crystal; system; theory; remark; adsorbate-induced vacuum level shift relative to the adsorbate-free surface [eV]
amorphous SiO2 with 4.1 Si-CH3 per nm²; reacted F2 (split into F (on Si) and CH3F (with CH3 from the slab, with no bond to the surface)), coverage 0.69 per nm²; r²SCAN on r²SCAN+rVV10 geometries; "one small patch, and a learned potential made the glass; other products may be lower"; 0.33
Si(100)-(2×1), with one Cl on each dimer atom; intact adsorbed 1,3-dimethylimidazol-2-ylidene, coverage 0.85 per nm²; r²SCAN on r²SCAN+rVV10 geometries; a bond of the surface opens; -1.55
clean (0001)-oriented α-Al2O3 surface; reacted SiH2Cl2 (split into SiH2 (on O) and 2 × Cl (on Al)), surface coverage 0.73 nm⁻²; r²SCAN on r²SCAN+rVV10 geometries; other products may be lower; 1.41
bare a-InGaZnO4; intact adsorbed acetic acid, surface coverage 0.86 nm⁻²; r²SCAN on r²SCAN+rVV10 geometries; "one small patch, and a learned potential made the glass; at best metastable, as a reacted form is lower"; -0.52
(10-10) surface of AlN with one NH2 group bound to each outermost aluminum atom and one hydrogen atom to each outermost nitrogen atom; reacted H2S (split into SH (with no bond to the surface) and H (on N)), surface coverage 1.08 nm⁻²; r²SCAN on r²SCAN+rVV10 geometries; other products may be lower; 0.90
a-HfO2 functionalized with OH at 6.7 groups/nm²; reacted CF3COOH (split into C2F3O2 (on Hf) and H (on O)), surface coverage 0.84 nm⁻²; r²SCAN on r²SCAN+rVV10 geometries; "one small patch, and a learned potential made the glass; other products may be lower"; 0.06
bare InP(110); adsorbed product of the step SiMe3(NMe2) → SiMe3* + NMe2*, coverage 0.68 per nm²; r²SCAN on r²SCAN+rVV10 geometries; the product may have lower forms; -0.31
β-Si3N4(0001) with 6.0 F and 6.0 NH per nm²; reacted AlMe3 (split into C2H6AlF (with F from the slab, with no bond to the surface) and CH3 (on Si)), surface coverage 0.67 nm⁻²; r²SCAN on r²SCAN+rVV10 geometries; other products may be lower; -0.40